vacancy-compensated 12.5 cation% Al-doped ZrO2 in the polar Pca21 structure (3.12% of O sites vacant, dopants grouped on neighbouring cation sites), 0 GPa, relaxed Zr28Al4O62 supercell, single domain, 1-axis on the long axis, 3-axis on the polarization vector as defined from cubic fluorite by r²SCAN+rVV10 → clamped-ion contribution to the piezoelectric constant e33 0.53 C m⁻², e33, ionic part -3.20 C m⁻², clamped-ion elastic stiffness C33 432 GPa
holmium-doped Hf0.5Zr0.5O2 in the polar Pca2_1 phase, Ho on 18.8% of cation sites with compensating V_O on 4.69% of O sites, cell and ions relaxed to zero stress, single Hf13Zr13Ho6O61 SQS cell, single-domain state, 1 along the long axis, 3 along P measured from the fluorite phase by r²SCAN+rVV10 (remark: the polar phase is strongly distorted; a more distorted form of the stress-free polar phase is lower; functionals disagree widely) → clamped-ion contribution to the piezoelectric constant e33 0.41 C m⁻², e33, ionic part -0.55 C m⁻²
wurtzite GaN co-doped with Ca (16.7% of cation sites) and Zr (16.7% of cation sites), (0001) film, biaxial strain ε = -2%, one Ga32Ca8Zr8N48 quasirandom cell, no domain walls by r²SCAN+rVV10 → clamped-ion contribution to the piezoelectric constant e33 -0.92 C m⁻², e33, ionic part 1.84 C m⁻², clamped-ion elastic stiffness C33 372 GPa
wurtzite BeO with 25% Zn on the cation sublattice, cell and ions relaxed to zero stress, one Be36Zn12O48 SQS cell, single ferroelectric domain by r²SCAN+rVV10 → clamped-ion contribution to the piezoelectric constant e33 -0.59 C m⁻², e33, ionic part 1.21 C m⁻², clamped-ion elastic stiffness C33 457 GPa
HfO2 (polar orthorhombic, No. 29) doped with Y and V on 6.25% and 6.25% of the cation sites respectively, cell and ions relaxed to zero stress, single Hf28Y2V2O64 SQS cell, single-domain state, 1 along the long axis, 3 along P measured from the fluorite phase by r²SCAN+rVV10 (remark: functionals disagree widely) → clamped-ion contribution to the piezoelectric constant e33 0.59 C m⁻², e33, ionic part -1.81 C m⁻²